crystal; symmetry; system; method; remark; atomic p spin population ρ_p (PAW sphere) [electrons]
HfO2; Pca21; Ti on Hf's site, charge +2, spin 1, about C1 symmetry, nucleus: O with 1 Ti at 2.07 Å, 2 Hf at 2.14 to 2.31 Å and 1 O at 2.24 Å, 2.62 Å from the atom with the most spin; HSE06; "a lower, rearranged state exists; the electron may be partly the host's own"; 0.450
hexagonal La2O3; P-3m1; Ge on La's site next to Ge on La's site, charge -1, spin 1/2, about C1 symmetry, nucleus: O with 1 Ge at 1.78 Å and 2 La at 2.42 to 2.59 Å, 1.78 Å from the atom with the most spin; HSE06; this charge is never the stable one; 0.089
aluminum nitride AlN; -; nearest-neighbor Zr_Al–Si_Al pair, charge +1, spin 1/2, about C1 symmetry, nucleus: N with 1 Si at 1.73 Å, 2 Al at 1.91 to 1.92 Å and 1 Zr at 2.16 Å, 2.16 Å from the atom with the most spin; HSE06; -; 0.005
Si2N2O; Cmc21; Cr_Si, charge -2, spin 2, about C1 symmetry, nucleus: O with 1 Si at 1.58 Å and 1 Cr at 1.90 Å, 1.9 Å from the atom with the most spin; HSE06; -; 0.017
magnesium oxide MgO; -; Li_Mg, charge +1, spin 1, about Cs symmetry, nucleus: O with 5 Mg at 2.07 to 2.15 Å and 1 Li at 2.15 Å, 2.94 Å from the atom with the most spin; HSE06; HSE06, which gave the structure, may spread the hole too far; 0.178
bixbyite Y2O3; -; Sc_Y, charge +1, spin 1/2, on the Y site with 6 O at a mean 2.28 Å, about C1 symmetry, nucleus: O with 4 Y at 2.23 to 2.35 Å, 2.98 Å from the atom with the most spin; HSE06; -; 0.025
gallium nitride GaN; -; Cr_Ga, charge -1, spin 2, about C3v symmetry, nucleus: N with 4 Ga at 1.93 to 1.96 Å, 4.95 Å from the atom with the most spin, mean of 6 alike; HSE06; -; 0.002
wurtzite ZnO; P63mc; Re on Zn's site, charge +3, spin 1, about C3v symmetry, nucleus: O with 1 Re at 1.86 Å and 3 Zn at 2.12 to 2.23 Å, 1.86 Å from the atom with the most spin, mean of 3 alike; HSE06; -; 0.043
corundum (Al2O3); -; nearest-neighbor N_O–Ca_Al pair, charge +1, spin 1/2, about C1 symmetry, nucleus: O with 3 Al at 1.85 to 2.13 Å, 2.18 Å from the atom with the most spin; HSE06; this charge is never the stable one; 0.217
baddeleyite (ZrO2); -; Mn_Zr, charge +2, spin 1/2, about C1 symmetry, nucleus: O with 1 Mn at 2.00 Å and 2 Zr at 2.33 to 2.50 Å, 2.0 Å from the atom with the most spin; HSE06; "the ground state is unsure; may be spin-contaminated"; -0.766
zinc-blende BN; -; nearest-neighbor V_B–C_N pair, charge 0, spin 1, about C3v symmetry, nucleus: N with 4 B at 1.56 to 1.58 Å, 2.47 Å from the atom with the most spin, mean of 3 alike; HSE06; -; 0.026
hafnium zirconium oxide HfZrO4; Pc; nearest-neighbor Y_Zr–W_Hf pair, polar orthorhombic phase, Hf and Zr in alternate (001) planes, charge -1, spin 1, about C1 symmetry, nucleus: O with 1 W at 2.05 Å, 1 Hf at 2.14 Å and 1 Zr at 2.16 Å, 2.05 Å from the atom with the most spin; HSE06; -; 0.016
4H-SiC; -; Be_Si, 4H polytype, charge -1, spin 1/2, on the hexagonal site of Si, about Cs symmetry, nucleus: Be with 3 C at 1.82 to 1.83 Å, part of the defect, 2.29 Å from the atom with the most spin; HSE06; -; 0.019
anatase (TiO2); -; nearest-neighbor N_O–Al_Ti pair, charge +1, spin 1/2, about Cs symmetry, nucleus: O with 1 Al at 1.89 Å and 2 Ti at 1.90 to 1.96 Å, 2.66 Å from the atom with the most spin, mean of 2 alike; HSE06; -; 0.008
β-Ga2O3; C2/m; nearest-neighbor Si_Ga–C_O pair, charge 0, spin 1/2, on the Ga site with 4 O at a mean 1.84 Å and the O site with 3 Ga at a mean 1.87 Å, about C1 symmetry, nucleus: O with 1 Si at 1.67 Å and 2 Ga at 2.01 to 2.06 Å, 2.8 Å from the atom with the most spin; HSE06; -; 0.017
c-In2O3; -; nearest-neighbor Ti_In–C_O pair, charge +2, spin 1/2, on the In site with 6 O at a mean 2.19 Å, about C1 symmetry, nucleus: O with 1 C at 1.37 Å and 1 Ti at 2.00 Å, 1.37 Å from the atom with the most spin; HSE06; -; 0.141